Calculations on a freestanding sheet of PtHfSe2Te2 with r2SCAN yield a mean nearest-neighbor separation of 2.608 angstrom, a vertical height h between the lowest and highest atoms of 3.372 angstrom, a lattice constant a of 3.847 angstrom, a unit-cell parameter b of 6.456 angstrom and an average Hf-site bond length (8 nearest neighbors) of 2.895 angstrom.